At the HSE06 + spin-orbit coupling level, holes in SrBi2Ta2O9 (Cmc21) shows a maximum PF/τ at room temperature of 17 ×10¹⁰ W/(m K² s), a maximum PF/τ at 600 K of 29 ×10¹⁰ W/(m K² s) and a maximum PF/τ at 900 K of 36 ×10¹⁰ W/(m K² s).
At the r²SCAN+rVV10 level, the gallium sulfide GaS (R3m, no. 160) (evaluated at temperature T = 600 K) shows a 3rd-order/2nd-order force ratio in percent for thermal displacements with classical statistics of 24, a percentage share of four-phonon interactions in the scattering of heat-conducting phonons of 20 and a percentage contribution of tunneling to thermal conductivity of 1.
According to r²SCAN, the gadolinium molybdenum nitride GdMoN3 (C2/c, no. 15) (evaluated at temperature T = 600 K) has a lattice thermal conductivity κ_L of an individual 100 nm crystallite along the a axis of 1.9 W/mK, an intragranular κ_lat along the b axis (grain size 100 nm) of 1.6 W/mK and a lattice thermal conductivity along the c axis within a single 100 nm grain of 2.9 W/mK.
At the r²SCAN and r²SCAN+rVV10 level, Cd4TeSeS2 (I-42m, no. 121) (remark: signs depend on the cell's orientation) shows an ionic contribution to the Pockels coefficient r41 of -0.88 pm/V and an ionic contribution to the Pockels coefficient r63 of -0.83 pm/V.
At the r²SCAN level, the copper indium gallium sulfide Cu2InGaS4 (I-4, no. 82) shows an electronic part of the relative permittivity (ε_el) of 7.88, an ε_ion of 2.65, a refraction index of 2.81, a birefringence Δn of 0.015, a sub-gap reflectivity R of 0.225 and an electronic dipole polarizability of 26.4 Å³ per formula unit.
According to r²SCAN, BiCu3S3 (P212121) has an electronic part of the relative permittivity (ε_el) of 10.3, an ε_ion of 3.69, a refraction index of 3.21, a birefringence Δn of 0.221, a sub-gap reflectivity R of 0.275 and an electronic dipole polarizability of 24.3 Å³ per formula unit.
According to HSE06 + spin-orbit coupling, electrons in BiPdSbO6 (P312, no. 149) has a maximum PF/τ at room temperature of 3.0 ×10¹⁰ W/(m K² s), a maximum PF/τ at 600 K of 13 ×10¹⁰ W/(m K² s) and a maximum PF/τ at 900 K of 25 ×10¹⁰ W/(m K² s).
At the HSE06 + spin-orbit coupling level, holes in Ag2GeO3 (Cmc21) shows a maximum PF/τ at room temperature of 8.8 ×10¹⁰ W/(m K² s), a maximum PF/τ at 600 K of 24 ×10¹⁰ W/(m K² s) and a maximum PF/τ at 900 K of 35 ×10¹⁰ W/(m K² s).